First-principles data

Q: What does r2SCAN+rVV10//rev-vdW-DF2 give for an adlayer of Me-amd on Al/Cu-terminated θ-CuAl2(101) (1.88 nm² cell, Me-amd: N,N'-dimethylacetamidinate) (remark: not checked against measurements; the surface itself rearranges; may be far too high, as forms that rebuild the surface were set aside)?
A: The mean formation energy per adsorbate at 4.8 per nm², referenced to CH₄(g), NH₃(g) and H₂(g) is 4.67 eV.

Task: estimate the r2SCAN+rVV10//rev-vdW-DF2 result for atomic chlorine adsorbed on ZrAl₃(110) (D0_23 structure, Al termination) (1.47 nm² cell) (remark: not checked against measurements).
Answer: integral formation energy per adsorbate at 9.5 nm⁻², referred to gaseous Cl₂ -2.40 eV and integral formation energy per adsorbate at 10.2 nm⁻², referred to gaseous Cl₂ -2.36 eV

Q: What does rev-vdW-DF2 give for an adlayer of hfac on Ir(100) (1.86 nm² cell, hfac: hexafluoroacetylacetonate) (remark: not checked against measurements; a forced packing, past saturation)?
A: The mean energy of formation per adspecies at a surface density of 3.2 nm⁻², relative to H₂O, CH₄, HF and H₂ gases is 8.97 eV and the mean energy of formation per adspecies at a surface density of 3.8 nm⁻², relative to H₂O, CH₄, HF and H₂ gases is 9.60 eV.